Simulation summary

Ga4Ag4SSe7 (Pm, no. 6) was studied in rev-vdW-DF2, where its ⟨d⟩ from the Ag site to its 4 NNs equals 2.615 Å.
Within PBEsol, GaAgSeTe (Cc, no. 9) is found to have a ⟨d⟩ from the Ag site to its 4 NNs of 2.671 Å.